Calculated properties

We ran GGA-PBE on a (110) slab of ordered Sn0.5Ge0.5Se (Cmc2_1, No. 36) (4.2 Å slab) and found that its electron affinity is 4.18 eV.

When a freestanding sheet of NiO8ICl (R3, No. 146) (1-layer) is calculated with r²SCAN, the net magnetic moment is 0.18 μB per atom.